Calculated properties

At the r²SCAN level, La$_2$Mn$_2$O$_7$ in Cmc2$_1$ (remark: the magnetic order is undecided) shows a magnetization M of 0.00 μ_B/atom. At the r²SCAN level, NaEuMo$_2$O$_8$ in I$\bar{4}$m2 shows a computed bandgap of 0.66 eV. According to HSEsol, Ba$_2$SbCl in R$\bar{3}$m has a magnetization M of 0.00 μ_B/atom. At the r²SCAN+rVV10 level, KAgCl$_2$ in P$\bar{3}$m1 shows a ΔE$_f$ of -1.43 eV per atom. At the r²SCAN level, LiLa$_2$NiO$_5$ in Ima2 shows a cell volume per atom of 12.8 A^3/atom. At the r²SCAN level, NaGdRu$_4$P$_4$ in P4/mmm shows a magnetization M of 0.00 μ_B/atom. At the r²SCAN+rVV10 level, Rb$_2$SrMgBi$_2$ in Pmc2$_1$ shows a volumetric mass density of 5.26 g cm⁻³, an energy above the lowest-energy combination of other phases of 18 meV per atom and a cohesive energy of 2.48 eV per atom. At the r²SCAN+U level, Ba$_4$Fe$_2$O$_7$ in C2/m shows a computed min. direct gap of 2.08 eV. At the r²SCAN level, CaPb$_2$OsO$_6$ in P2$_1$/c shows a volumetric mass density of 8.85 g cm⁻³, an energy above the lowest-energy combination of other phases of -13 meV per atom, a cohesive energy of 4.95 eV per atom and a N(E$_F$) of 0.21 per eV per atom. According to r²SCAN, MnNiCuGe in F$\bar{4}$3m has a maximum local magnetic moment of 3.73 μB, a μ_0M_s of 0.96 T, an absolute value of the spin polarization at E$_F$ of 4 % and a ferromagnetic stabilization energy relative to the lowest competing magnetic order of 53 meV per magnetic atom. At the r²SCAN level, K$_3$ZnP$_2$H in Cm shows a computed min. direct gap of 1.85 eV. According to r²SCAN+rVV10, MoBr$_2$F$_2$ in Cmce has a maximum local magnetic moment of 1.13 μB, a μ_0M_s of 0.00 T and a ferromagnetic stabilization energy relative to the lowest competing magnetic order of -21 meV per magnetic atom.